Computed values

hydroxylated monoclinic HfO2(-111), with 2.3 terminal OH and 2.3 bridging OH per nm², Hf atom (in C2H6HfN; bonded to N, and to 4 O of the surface) of the adsorbed product of the step O-H* + (O)2Hf(NMe2)2* → (O)3Hf(NMe2)* + HNMe2 (earlier: Hf(NMe2)4 binds at O-H and loses NMe2 as HNMe2, then the grafted group loses NMe2 as HNMe2 to another O-H), coverage 0.76 per nm² by r2SCAN ΔSCF on r2SCAN+rVV10 geometries (remark: not checked against measurements; the product may have lower forms; less sure for a transition metal in a compound) => shift of the Hf 4f7/2 core-electron binding energy (CEBE) from that of Hf bonded to 4 N in an isolated Hf(NMe2)4 molecule 0.03 eV, initial-state part of the Hf 4f7/2 shift (relative to Hf bonded to 4 N in gaseous Hf(NMe2)4) 0.72 eV, final-state (screening) part of the Hf 4f7/2 shift (relative to Hf bonded to 4 N in gaseous Hf(NMe2)4) -0.69 eV
Mo(110) surface with a 1/2 ML (2×1) oxygen overlayer in threefold sites, Hf atom (in Cl3Hf; bonded to 3 Cl, and to 2 O and Mo of the surface) of the adsorbed product of the step HfCl4 → HfCl3* + Cl*, surface coverage 0.89 nm⁻² by PBEsol ΔSCF on r2SCAN+rVV10 geometries (remark: not checked against measurements; the product may have lower forms; less sure for a transition metal in a compound) => ΔBE(Hf 4f7/2) vs. Hf bonded to 4 Cl in gas-phase HfCl4, after adding the work function Φ of the adsorbate-free surface -2.73 eV
adsorbate-free β-Si3N4(0001), Hf atom (bonded to 9 N of the surface) of the adsorbed product of the step HfCl3* → HfCl2* + Cl* (earlier: HfCl4 dissociates at its bond to Cl), surface coverage 0.67 nm⁻² by PBEsol ΔSCF on r2SCAN+rVV10 geometries (remark: not checked against measurements; the surface is metastable, as it has a lower form; the product may have lower forms; less sure, as electrons probably drifted into a level that the hole pulls down; less sure for a transition metal in a compound) => Hf 4f7/2 core-level shift with respect to Hf bound to 4 Cl atoms in gaseous HfCl4 -2.09 eV
Si(100)-(2×1), with one NH2 and one H on each dimer, and every NH2 on the same side of the row, Hf atom (in Cl3Hf; bonded to 3 Cl, and to 2 N of the surface) of the adsorbed product of the step N-H* + HfCl4 → N-HfCl3* + HCl, coverage 0.85 per nm² by r2SCAN ΔSCF on r2SCAN+rVV10 geometries (remark: not checked against measurements; the product may have lower forms; less sure, as electrons probably drifted into a level that the hole pulls down; less sure for a transition metal in a compound) => Hf 4f7/2 core-level shift with respect to Hf bound to 4 Cl atoms in gaseous HfCl4 -3.49 eV, final-state contribution to the Hf 4f7/2 core-level shift relative to Hf bonded to 4 Cl in gas-phase HfCl4 -1.68 eV
bixbyite In2O3 exposing an adsorbate-free (111) plane, Hf atom (in Cl3Hf; bonded to 3 Cl, and to 2 O of the surface) of the adsorbed product of the step HfCl4 → HfCl3* + Cl*, surface coverage 0.56 nm⁻² by PBEsol ΔSCF on r2SCAN+rVV10 geometries (remark: not checked against measurements; the product may have lower forms; less sure for a transition metal in a compound) => Hf 4f7/2 core-level shift with respect to Hf bound to 4 Cl atoms in gaseous HfCl4 -2.60 eV
clean AlN(10-10), Hf atom (bonded to 4 Cl, and to 2 N of the surface) of intact adsorbed HfCl4, surface coverage 1.08 nm⁻² by HSE06 ΔSCF on r2SCAN+rVV10 geometries (remark: not checked against measurements; less sure, as electrons probably drifted into a level that the hole pulls down; less sure for a transition metal in a compound) => Hf 4f7/2 core-level shift with respect to Hf bound to 4 Cl atoms in gaseous HfCl4 -1.91 eV
amorphous SiO2 with 4.1 Si-CH3 per nm², Hf atom (in a molecule with no bond to the surface; bonded to O and 11 C) of intact adsorbed Hf(MeCp)2Me(OMe), coverage 0.69 per nm² by r2SCAN ΔSCF on r2SCAN+rVV10 geometries (remark: not checked against measurements; one small patch, and a learned potential made the glass; less sure for a transition metal in a compound) => core-level Hf 4f7/2 binding-energy shift (relative to Hf bonded to O and 11 C in gaseous Hf(MeCp)2Me(OMe)) -0.75 eV, initial-state part of the Hf 4f7/2 shift (relative to Hf bonded to O and 11 C in gaseous Hf(MeCp)2Me(OMe)) -0.20 eV, final-state (screening) part of the Hf 4f7/2 shift (relative to Hf bonded to O and 11 C in gaseous Hf(MeCp)2Me(OMe)) -0.55 eV
bare Ru(0001) surface, Hf atom (bonded to 4 O, and to Ru of the surface) of intact adsorbed Hf(OMe)4, surface coverage 0.99 nm⁻² by RPBE ΔSCF on r2SCAN+rVV10 geometries (remark: not checked against measurements; less sure for a transition metal in a compound) => core-level Hf 4f7/2 binding-energy shift (relative to Hf bonded to 4 O in gaseous Hf(OMe)4, after adding the adsorbate-free surface's work function) -1.26 eV
clean α-Al2O3(0001), Hf atom (in Cl3Hf; bonded to 3 Cl, and to 3 O of the surface) of the adsorbed product of the step HfCl4 → HfCl3* + Cl*, surface coverage 0.73 nm⁻² by HSE06 ΔSCF on r2SCAN+rVV10 geometries (remark: not checked against measurements; the product may have lower forms; less sure for a transition metal in a compound) => Hf 4f7/2 core-level shift with respect to Hf bound to 4 Cl atoms in gaseous HfCl4 -1.84 eV